Simulation summary

Crystal & Space group & Functional & Remark & Result \\
\hline
Sr2Pd5Sb2 & P4/mmm & r²SCAN & - & average QTAIM charge of Sr 1.41 e; average QTAIM charge of Pd -0.57 e; average QTAIM charge of Sb 0.02 e \\
monoclinic Na₂FeAlSi₄O₁₂ & C2 & r2SCAN+U & - & hole effective mass along b 2.3 m₀; hole effective mass along a 7.2 m₀ \\
cubic V₆RhAu & Pm3̄ & r²SCAN & - & interband imaginary permittivity ε″ at 0.5 eV 121; interband imaginary permittivity ε″ at 0.75 eV 73; interband imaginary permittivity ε″ at 1 eV 60; interband imaginary permittivity ε″ at 1.25 eV 55; interband imaginary permittivity ε″ at 1.5 eV 50; interband imaginary permittivity ε″ at 2 eV 36 \\
tetragonal TaNb₁₄Au & P4/mmm & r²SCAN & metallic, and in good metals electrons carry most of the heat & B/G 3.21; longitudinal sound velocity 5.15 km s⁻¹; speed of sound (transverse waves) 2.41 km s⁻¹; mean acoustic wave velocity 2.72 km s⁻¹; θ_D 309 K; minimum phonon thermal conductivity 0.81 W/(m K) \\
triclinic RuP₄ & - & r²SCAN & - & electron effective mass m_n* (density of states) 0.86 m₀; effective DOS N_c (T = 300 K) 2e+19 per cm³; energy separation to the next conduction band 0.27 eV; effective hole mass 0.73 m₀; hole DOS mass m_dh 1.7 m₀; valence-band effective DOS at 300 K 5.5e+19 per cm³ \\
orthorhombic BaAg₂HfS₄ & I222 & r2SCAN+rVV10 & - & V_zz at the Hf nucleus 11.6 ×10²¹ V/m²; hafnium electric field gradient (EFG) asymmetry parameter 0.29; abs(C_Q) for Hf 948 MHz; frequency of the uppermost Hf NQR line 201 MHz; V_zz at the S nucleus 5.43 ×10²¹ V/m²; sulfur electric field gradient (EFG) asymmetry parameter 0.14 \\
rhombohedral GaVF₆ & R3̄ & r2SCAN+U & - & hydrostatic pressure coefficient of the energy gap 7.4 meV/GPa; theoretical band gap volume deformation potential -0.23 eV; theoretical direct band gap deformation potential ∂E_g,dir/∂ln V 0.12 eV; fractional change in magnetic moment per fractional change in volume -0.01; bulk modulus B 31.4 GPa \\
orthorhombic OsOBrCl & Imm2 & r2SCAN+rVV10 & - & hole DOS mass m_dh 5.1 m₀; valence-band effective DOS at 300 K 2.9e+20 per cm³; VB1–VB2 splitting in the spin channel of the VBM 0.00 eV \\
rhombohedral AgBiS₂ & R3̄m & r2SCAN+rVV10 & - & occupied S 3p band centre relative to the VBM -2.41 eV \\
tetragonal EuGdH₄ & P4/mmm & r²SCAN & - & reflectance dip wavelength 430 nm; R at the reflectance dip 13 % \\
ScTi4Ir5 & P4/mmm & r²SCAN & metallic, and in good metals electrons carry most of the heat & B/G 2.46; longitudinal sound velocity 5.12 km s⁻¹; speed of sound (transverse waves) 2.63 km s⁻¹; mean acoustic wave velocity 2.94 km s⁻¹; θ_D 354 K; minimum phonon thermal conductivity 0.94 W/(m K) \\
tetragonal Y₂PtGe₂ & P4/mbm & r²SCAN & - & interband imaginary permittivity ε″ at 3 eV 17; interband imaginary permittivity ε″ at 5 eV 9.7 \\
orthorhombic La₁₂Ag₅In & Immm & r²SCAN & - & lanthanum 5d density of states at the Fermi energy per eV per lanthanum atom 1.43; lanthanum 4f density of states at the Fermi energy per eV per lanthanum atom 0.13; silver 4d density of states at the Fermi energy per eV per silver atom 0.080; indium 5s density of states at the Fermi energy per eV per indium atom 0.028; indium 5p density of states at the Fermi energy per eV per indium atom 0.36 \\
FeBrCl2 & Imma & r2SCAN+U+rVV10 & - & net magnetic moment μ 0.0 μB per atom \\
triclinic C₁₂H₈Ag₃N₃O₇ & P1̄ & r2SCAN+rVV10 & - & d_NN(C–H) 1.08 Å; d_NN(O–N) 1.25 Å; d_NN(C–O) 1.26 Å; d_NN(C–N) 1.34 Å; shortest C–C bond length 1.38 Å; d_NN(Ag–O) 2.14 Å \\
BaPdPtGa3 & Cmcm & r²SCAN & - & DOS(E_F) 0.43 per eV per atom \\